Computed values

crystal  case  method  remark  result
amorphous In-Ga-Zn oxide (In:Ga:Zn = 1:3:2)  O atom (bonded to 3 Ga; 2.80 Å from the defect) at an O vacancy (charge 0; the missing O was bonded to 1 In and 3 Ga; nearest metals Ga at 1.4 Å, Ga at 1.5 Å, Ga at 2.4 Å, In at 2.4 Å and Ga at 3.2 Å)  HSE06 on r2SCAN geometries  such values missed their lab check; a learned potential made the glass  ¹⁷O quadrupolar coupling constant C_Q 5.84 MHz
gaseous Fe(allyl)2  name: bis(allyl)iron  B2GP-PLYP-D3(BJ)//ωB97X-D3(BJ)  not checked against measurements; a ground state's spin is unsure; an electronic state is unsure  vertical electron detachment energy of the anion 1.53 eV
a-InGaZnO4 (6.9 OH/nm²)  Cl atom (bonded to Si, and to Zn of the surface) of intact adsorbed Si2Cl6, adsorbate coverage of 0.86 per nm²  PBEsol ΔSCF on r2SCAN+rVV10 geometries  its lab check passed, but had no case like this; one small patch, and a learned potential made the glass; the surface is metastable, as it has a lower form; at best metastable, as a reacted form is lower; a bond of the surface opens  Cl 2p3/2 BE (vs. E_vac of the adsorbate-free surface, one-point calibration to experiment) 203.67 eV
Si–O bond scission in Si(OSiH3)2(CH3)–OSiH3 (low-k SiCOH cluster model) by H3PO4 together with H3O⁺ in water  1 M pre-complexed etchant, +3 explicit H2O, direct reaction, no adduct formed  r2SCAN-D4/SMD//B3LYP-D4  this method missed its lab check  Gibbs free energy of activation ΔG‡ at 25 °C for the greatest climb from the reactants or any previously reached minimum 71.2 kJ/mol; log10 of the reaction rate per bond in 1/s from the Eyring equation at 25 °C with the preassociated etchant complex at 1 M 0.3
clean Si(001)-2×1 at an in-plane strain of +3.0%  reaction C (adatom) + Si (top layer) → C (top layer) + Si (adatom) (incorporation of an adatom), surface supercell of 2.51 nm²  HSE06-D3(BJ)//r2SCAN+rVV10  not checked against measurements  incorporation energy E_inc, negative for favourable incorporation -0.56 eV
vapor-phase SiH2 insertion into a bond of SiBr4 producing SiH2BrSiBr3  -  ωB97M-V//ωB97X-D3(BJ)  -  molar reaction enthalpy Δ_rH at T = 298 K -229.7 kJ/mol; Gibbs free energy of reaction at 100 °C and 1 bar -177.5 kJ/mol; Gibbs free energy of reaction at 200 °C and 1 bar -162.6 kJ/mol; Gibbs free energy of reaction at 300 °C and 1 bar -147.7 kJ/mol; Gibbs free energy of reaction at 400 °C and 1 bar -132.8 kJ/mol
P-substituted 2H-WS2 (P63/mmc, 2.08% of S replaced, N_P = 7.7×10²⁰ cm⁻³)  layered crystal in bulk form, neutral dopant superlattice, r2SCAN+rVV10 cell parameters of the undoped host, SOC excluded  HSE06 on r2SCAN+rVV10 geometries  not checked against measurements  energy of the conduction valley at 0.25 of the way from K to H relative to the band edge (undoped host) 0.122 eV; change on doping in the energy of the conduction valley at 0.25 of the way from K to H relative to the band edge -0.001 eV
H-covered Si(111)  reaction H* + H* → H2(g) (recombinative desorption) at two neighbouring top atoms (Ge-H and Ge-H), 1.15 nm² cell  transition-state theory on r2SCAN+rVV10  this method missed its lab check on barriers  common logarithm of the reaction rate constant over the barrier (s⁻¹) at T = 400 °C 0.3; common logarithm of the reaction rate constant over the barrier (s⁻¹) at T = 600 °C 3.5; common logarithm of the reaction rate constant over the barrier (s⁻¹) at T = 800 °C 5.4; common logarithm of the reaction rate constant over the barrier (s⁻¹) at T = 1000 °C 6.8